Calculated properties

Calculations on an As substitutional on Al (As_Al) in 2H-AlN (-1 charge state with 1 unpaired e⁻) with PBEsol (partly with r2SCAN force constants) + T-matrix (remark: not checked against measurements; the defect's scattering is probably a little low; a charged defect's resonance can depend on the cell's size; leaves out scattering by the defect's spin or reorientation; from a small supercell, whose images affect the defect strongly) yield a lowest resonance frequency of phonon scattering from scattering phase shifts, sharp and broad resonances alike of 2.9 THz. Calculations on a Pd substitutional on Ge (Pd_Ge) in zinc-blende GeSi [#216] (ordered host, defect in charge state 0) with r2SCAN + T-matrix (remark: not checked against measurements; rough, as its electronic state depends on the k-points; the real, disordered material conducts heat much less well; rough, as an atom is too loosely held to be harmonic) yield a lowest resonance frequency of phonon scattering from scattering phase shifts, sharp and broad resonances alike of 0.79 THz. With r2SCAN + T-matrix, we obtain for interstitial B in zinc-blende GaP [F-43m] (charge +1) (remark: not checked against measurements; the defect's scattering is probably a little low; a charged defect's resonance can depend on the cell's size) a lowest resonance frequency of phonon scattering from scattering phase shifts, sharp and broad resonances alike of 1.7 THz. With PBEsol (partly with r2SCAN force constants) + T-matrix, we obtain for interstitial Ar in diamond cubic Si [Fd-3m] (neutral) (remark: not checked against measurements) a lowest resonance frequency of phonon scattering from scattering phase shifts, sharp and broad resonances alike of 6.3 THz. Calculations on a N interstitial (N_i) in β-Ga2O3 [#12] (zero net charge, N↑ − N↓ = 1) with r2SCAN + T-matrix (remark: not checked against measurements; leaves out scattering by the defect's spin or reorientation) yield a lowest resonance frequency of phonon scattering from scattering phase shifts, sharp and broad resonances alike of 3.9 THz. With r2SCAN + T-matrix, we obtain for a substitutional Se dopant (Se_C) in C [#227] (electrically neutral) (remark: not checked against measurements) a lowest resonance frequency of phonon scattering from scattering phase shifts, sharp and broad resonances alike of 6.9 THz. Calculations on Nb on C's site in 4H-SiC [P63mc] (4H polytype, quasi-cubic (k) C site, charge +2, 1 unpaired electron, Nb relaxed off the site) with r2SCAN + T-matrix (remark: not checked against measurements; the defect's scattering is probably a little low; a charged defect's resonance can depend on the cell's size; leaves out scattering by the defect's spin or reorientation) yield a lowest resonance frequency of phonon scattering from scattering phase shifts, sharp and broad resonances alike of 4.5 THz. Calculations on a Se substitutional on O (Se_O) in α-Al2O3 (electrically neutral) with PBEsol (partly with r2SCAN force constants) + T-matrix (remark: not checked against measurements) yield a lowest resonance frequency of phonon scattering from scattering phase shifts, sharp and broad resonances alike of 3.8 THz. With HSE06 (partly with r2SCAN force constants) + T-matrix, we obtain for an Al substitutional on Zn (Al_Zn) in GaInZnO4 [#160] (ordered model, q = +1) (remark: not checked against measurements; the defect's scattering is probably a little low; a charged defect's resonance can depend on the cell's size; the real, disordered material conducts heat much less well) a lowest resonance frequency of phonon scattering from scattering phase shifts, sharp and broad resonances alike of 4.5 THz. Calculations on a C substitutional on In (C_In) in zinc-blende InP (charge state +1) with r2SCAN + T-matrix (remark: not checked against measurements; the defect's scattering is probably a little low; a charged defect's resonance can depend on the cell's size) yield a lowest resonance frequency of phonon scattering from scattering phase shifts, sharp and broad resonances alike of 3.1 THz. Calculations on a vacant O lattice site in rutile SnO2 [#136] (electrically neutral) with r2SCAN + T-matrix (remark: not checked against measurements; a lower structure may have been missed; this charge state may not be the stable one) yield a lowest resonance frequency of phonon scattering from scattering phase shifts, sharp and broad resonances alike of 2.0 THz. With r2SCAN + T-matrix, we obtain for a Sn substitutional on Se (Sn_Se) in sphalerite ZnSe (neutral defect with 2 unpaired electrons) (remark: not checked against measurements; leaves out scattering by the defect's spin or reorientation; rough, as its electronic state depends on the k-points; rough, as a distortion around the defect is nearly unstable) a lowest resonance frequency of phonon scattering from scattering phase shifts, sharp and broad resonances alike of 0.60 THz.